With r²SCAN, we obtain for an O atom (bonded to 4 Zn; 3.99 Å from the defect) at interstitial H (charge -1; as a hydroxyl; nearest metals Zn at 2.4 Å, Zn at 2.6 Å, Zn at 2.7 Å, Zn at 2.9 Å and Zn at 3.0 Å) in In-Zn-O in the amorphous phase (In:Zn at. ratio 1:5) (remark: not checked against measurements; a learned potential made the glass; it may ionize in a larger cell; metals trap two of the electrons, and in HSE06 such forms are almost never as stable as charge +1; without the cell's charged background, about 0.2 eV higher per unit of positive charge; with the core hole its sign may differ) an initial-state O 1s binding-energy shift (relative to its element's mean in the defect-free film) of -0.42 eV and an initial-state O 1s binding-energy shift (relative to the same atom without the defect) of 0.14 eV. Calculations on a Zn atom (bonded to 4 O; 2.80 Å from the defect) at interstitial H (charge -1; as H on metal; nearest metals Zn at 1.6 Å, Zn at 1.7 Å, Zn at 2.8 Å, Zn at 2.8 Å and Ga at 3.0 Å) in a-InGaZnO (In:Ga:Zn = 2:1:3) with LAK on r2SCAN geometries (remark: such values missed their lab check; a learned potential made the glass; usually not the lowest form at this charge) yield a quadrupole coupling C_Q of ⁶⁷Zn of 24.3 MHz. With r2SCAN with a full core hole, we obtain for an O atom (neighbours Ga at 1.81 Å (which has 4 O), Ga at 1.85 Å (3 O), In at 2.24 Å (6 O); 3.26 Å from the defect) at an O vacancy (charge 0; the missing O was bonded to 1 In and 2 Ga; nearest metals Ga at 1.7 Å, Ga at 1.8 Å, In at 2.6 Å, In at 3.2 Å and Zn at 3.5 Å) in a-InGaZnO (In:Ga:Zn = 2:3:1) (broadened by 1 eV, energy scale aligned to the experimental peak of ZnO) (remark: not checked against measurements; a learned potential made the glass) a peak cross-section of the O K-edge absorption (1st of 2 peaks) of 0.86 Mb and a peak cross-section of the O K-edge absorption (2nd of 2 peaks) of 1.04 Mb. Calculations on polar orthorhombic (Pca21) ZrO2 with Sr on 6.25% of the cation sites and Nb on 12.5% of the cation sites (stress-free, one quasi-random Zr26Nb4Sr2O64 cell) with r²SCAN (remark: not checked against measurements) yield a Hill bulk modulus of 172 GPa and a Hill shear modulus of 87 GPa. With RPBE//r2SCAN+rVV10, we obtain for the removal of one surface atom as ZrH(g) on initially unpassivated ZrN(100) with hydrogen adsorbed to an areal density of 19.1 atoms/nm² (surface unit cell of 0.84 nm²) (remark: not checked against measurements; a rebuilt layer, which a real surface needn't reach; an upper bound) a removal energy (at the easiest site found, with any ligands taken from the surface) of 7.72 eV. With harmonic transition-state theory on optB88-vdW//rev-vdW-DF2, we obtain for the reaction Ti(CH3CH(CH3)O)2* → TiO(CH3CH(CH3)O)* + CH3CHCH3* on N/Ti-terminated TiN(100) (remark: the same calculation in rev-vdW-DF2 missed its lab check on barriers; the barrier may be too low, as DFT didn't follow the whole path) a log10 of the forward rate constant in s⁻¹ (200 °C) of 1.0, a log10 of the forward rate constant in s⁻¹ (300 °C) of 3.2, a log10 of the forward rate constant in s⁻¹ (400 °C) of 4.7 and a log10 of the backward rate constant in s⁻¹ (300 °C, per site at unit coverages) of -0.2. Calculations on B on Si's site next to interstitial Cr in diamond cubic Si (Fd-3m) (net spin 4 μB at charge +1 and 5 μB at charge 0) with DD-r2SCAN (remark: such values missed their lab check) yield an emission width at 0 K (electron capture at charge +1) of 0.06 eV. With RPBE//rev-vdW-DF2, we obtain for H2 adsorbed on Si-terminated Mo3Si(110) precovered with 14.8 Si per nm² (1.35 nm² cell) (remark: the same calculation in rev-vdW-DF2 missed its lab check on clean surfaces; the layer has a lower arrangement that the search missed) an adsorption energy (negative if bound) of 0.02 eV.